{"formula": "Co4 Fe1 Ir1", "sg": "Pmmm, no. 47", "xc": "PBEsol+DMFT", "remark": "not the ground state", "maximum PM-phase persistent d-shell moment [μB]": 1.644, "largest instantaneous d-electron local moment [μB]": 2.332, "quasiparticle mass enhancement": 2.262}
{"formula": "(001) orthorhombic perovskite CaZrO3 surface", "case": "5.6 Å thick layer", "xc": "MS1", "ionization potential (IP) [eV]": 5.63}
{"formula": "(11-20) Al1 Au1 Hf1 surface", "sg": "P63/mmc, no. 194", "case": "4.4 Å thick layer", "xc": "r2SCAN", "surface energy γ [J/m²]": 1.64}
{"formula": "Cd4 S3 Te3 Zn2", "sg": "P1, no. 1", "case": "neutral sulfur vacancy defect (next to 3 Cd and 1 Zn), 24-atom supercell, referenced to the pure elements", "xc": "PBEsol", "formation energy E_f [eV]": 2.94}
{"formula": "Co2 Ir1 Ni1", "sg": "P4/mmm, no. 123", "case": "aluminum incorporated on the cobalt sublattice, sublattice concentration 1/16", "xc": "r2SCAN+rVV10", "mean density of states in a window of roughly ±0.4 eV centred on EF [states/eV per atom]": 0.830, "spin polarization around the Fermi energy [%]": -43.99, "net spin magnetic moment per cell [μB]": 41.83, "largest on-site spin moment [μB]": 2.134}
{"formula": "Mo1 N2 Ti3", "sg": "C2/m, no. 12", "xc": "rev-vdW-DF2", "remark": "doubtful: it includes the strain energy of another functional's geometry", "E_f [eV/atom]": -1.20}
{"formula": "Br6 Cs1 Rb1 Sn1", "sg": "F-43m, no. 216", "xc": "MACE-MPA-0+D3(BJ) (machine-learned potential)", "S-wave velocity of the polycrystalline material [km/s]": 1.250, "elastic-constant Debye temperature TD [K]": 126.7}
{"formula": "Cu4 Hf1 Zn4", "sg": "I4/mmm, no. 139", "case": "lithium incorporated on the zinc sublattice, sublattice concentration 1/12", "xc": "r2SCAN", "ΔE_sub [eV]": -0.12}
{"formula": "Ag1 Pd1 Sc1", "sg": "I4mm, no. 107", "xc": "PET-OMat-S (machine-learned potential)", "Voigt–Reuss–Hill shear modulus [GPa]": 31.49, "Hill Young's modulus EH [GPa]": 85.36, "elastic tensor component C11 [GPa]": 117.8, "elastic tensor component C12 [GPa]": 100.2, "elastic tensor component C13 [GPa]": 76.61, "elastic tensor component C33 [GPa]": 143.2}
{"formula": "ordered Al0.5In0.5Br3", "sg": "C2, no. 5", "xc": "PET-OMat-S+D3(BJ) (machine-learned potential)", "mean atomic volume [Å³/atom]": 29.4}
{"formula": "(100) As2 Co1 Rh1 Sr1 surface", "sg": "I-4m2, no. 119", "case": "5.9 Å thick layer", "xc": "HSE06", "calculated band-gap energy [eV]": 0.00}
{"formula": "Cr1 Mo4 Ta3", "sg": "P4/mmm, no. 123", "xc": "PBEsol", "mean atomic volume [Å³/atom]": 15.6}
{"formula": "(11-20) Ga1 N1 Zr2 surface", "sg": "R3m, no. 160", "case": "8.1 Å thick layer", "xc": "LDA", "workfunction [eV]": 3.28}
{"formula": "α-Sr2CuB2O6", "case": "neutral oxygen vacancy defect (site 1 of 3), supercell size: 44 atoms", "xc": "PBEsol", "average nearest-neighbor outward relaxation at the defect site [Å]": -0.365, "largest atomic shift in the host crystal [Å]": 1.873}
{"formula": "AgInSe2", "sg": "R-3m", "xc": "HISS", "calculated largest energy gap near the Fermi level [eV]": 0.691, "calculated ε(lowest unoccupied) − ε(highest occupied) [eV]": 0.691, "experiment": "AgInSe2 (chalcopyrite, I-42d): band gap 1.24 eV"}
{"formula": "Nb3TaCo4Si4", "sg": "Pmm2", "xc": "PBEsol", "magnetic moment per atom [μB/atom]": 0.07}